Simulation summary

aqueous conversion of [Zn(C2O4)(OH)(H2O)2]⁻ (distorted trigonal bipyramidal, singlet, ligand bound by 2 carboxyl O) to [Zn(C2O4)(OH)(H2O)3]⁻ (octahedral, singlet, ligand bound by 2 carboxyl O), balanced by liquid water; ligand, in any protonation state: oxalate
functional: PBE0-D3(BJ)/SMD//B3LYP-D4 with no outer waters
remark: not checked against measurements
standard Gibbs energy difference (products − reactants) at 25 °C: 15.5 kJ mol⁻¹

amorphous form of InGaZnO₄, Ga atom (bonded to 4 O; 2.41 Å from the defect) at interstitial H (charge +1; as a hydroxyl; nearest metals Ga at 2.3 Å, Ga at 2.4 Å, Zn at 2.6 Å, Zn at 2.6 Å and Ga at 2.9 Å)
functional: r²SCAN
remark: not checked against measurements; a learned potential made the glass; without the cell's charged background, about 0.2 eV higher per unit of positive charge; with the core hole its sign may differ
Ga 1s binding energy shift without final-state effects, relative to the Ga average in the defect-free film: -0.20 eV
initial-state contribution to the Ga 1s binding energy shift, referenced to the same atom with no defect present: 0.22 eV

defect complex of an oxygen vacancy and an added nitrogen atom near the a-HfO₂/a-In₃GaZn₂O₈ heterointerface, depth in a-HfO₂ = 0.1 Å, relative to interface 1
functional: HSE06
remark: one site in one model; not checked against measurements
N binding energy at fixed charge state q = 0 (free-atom reference, positive = bound): 4.91 eV

NH₂/NH-terminated β-Si₃N₄(0001) with 6.0 NH₂ nm⁻² and 6.0 NH nm⁻², surface N atom (bonded to 2 H and Si, and to F of the adsorbate; donating an H bond to F; level with the adsorbate-free surface's top heavy atom) beside reacted ClF3 (split into ClF2 (with no bond to the surface) and F (on N)), coverage = 0.67/nm2
functional: r²SCAN+rVV10
remark: other products may be lower
shortest N–H bond length: 1.03 angstrom
d_max(N–H): 1.09 angstrom
N–Si bond length: 1.89 angstrom
d(N–F_ads): 1.43 angstrom
H-to-acceptor separation in the H bond donated to fluorine: 1.43 angstrom

wurtzite-structured AlN(0001) thin film with molybdenum-terminated MoN(0001) top and bottom electrodes shorted together, monodomain ferroelectric 8 cation layers thick, NiAs-type MoN constrained to its in-plane lattice, abrupt interfaces
functional: r²SCAN+rVV10
remark: not checked against measurements
out-of-plane internal field E_int in the film (positive if parallel to the polarization): 3.7 MV/cm

Ge-H scission by HF (aq., Ge(SiH₃)₂(OH)-H cluster for SiGe), 3 additional explicit waters, etchant concentration 1 mol/L, direct mechanism with no adduct formation, alternative to the lowest-energy path located
functional: ωB97M-V/C-PCM//B3LYP-D4
remark: this method missed its lab check; ωB97M-V's barriers for Ge and SiGe are far above those from measured etch rates
ΔG‡(25 °C, largest rise from reactants or any earlier minimum): 130.5 kJ mol⁻¹

reactant complex of the gas-phase reaction Si(CH3)3(NHSi(CH3)3) + B(OH)(OSiH3)2 → Si(CH3)3(OB(OSiH3)2) + Si(CH3)3(NH2), singlet; second reactant: a molecular model of boron's hydroxyl; surface modeled: silica
functional: ωB97M-V//ωB97X-D3(BJ)
remark: not checked against measurements
ΔH(298 K) relative to separated reactants: -35.2 kJ mol⁻¹

oxygen vacancy near the SiO₂/Si(111) interface, at a depth of 1.0 Å in amorphous SiO₂ from interface 2, 2-fold coordinated by Si
functional: r²SCAN
remark: one site in one model; shallow levels aren't counted
stable charge q for EV ≤ EF ≤ EC of Si: 0.00 e

NiSi (nickel monosilicide) (#62), carbon atoms randomly occupying silicon lattice sites, concentration 24% on the silicon sublattice, 12.0 per 100 sites overall
functional: GGA-PBEsol
remark: many defects may have changed form on relaxing; not fully relaxed
DOS at EF: 0.33 states/(eV atom)

amorphous In-Ga-Zn-O (In:Ga:Zn = 10:1:1), In atom (bonded to 4 O and 1 H; to 5 O without the defect; 1.93 Å from the defect) at an O vacancy holding one H (charge +1; as H on metal; the missing O was bonded to 3 In; nearest metals In at 1.9 Å, In at 2.2 Å, In at 2.8 Å, In at 3.3 Å and In at 3.6 Å)
functional: HSE06 on r²SCAN geometries
remark: such values missed their lab check, which had only other elements; a learned potential made the glass
¹¹⁵In quadrupolar coupling constant C_Q: 294 MHz

monoclinic (P21/c) HfO2 with Sr on 6.25% of the cation sites and compensating vacancies on 3.12% of the O sites, clamped to the polar phase's (001) plane at -2% biaxial strain, in its own lowest orientation, one quasi-random Hf30Sr2O62 cell
functional: r²SCAN+rVV10
β: 97.0 °
unit-cell volume per cation site: 33.81 Å^3
in-plane film stress, averaged over the two in-plane directions (tensile > 0): -8.8 GPa

sinoite (disilicon dinitride oxide), P_Si, charge 0, spin 1/2, about C1 symmetry, nucleus: P with 1 O at 1.69 Å and 3 N at 1.70 to 1.81 Å, part of the defect and with the most spin
functional: DD-PBE0 on HSE06 geometries
remark: this charge is never the stable one
N↑ − N↓ in the atom's Voronoi cell: 0.467 electrons